DFT results

[r²SCAN+rVV10] In/Ge(100)-p(2×2) (single adatom, clean surface with buckled dimers) (remark: may depend on the cell and k-mesh): minimum adatom–Ge distance in the ground-state adsorption geometry = 2.81 angstrom, height above the topmost atom of the clean surface at the most stable adsorption site = 1.34 angstrom, Bader charge at the most stable site = 0.43 e, adatom spin moment magnitude (Hirshfeld) at the preferred adsorption site = 0.00 μ_B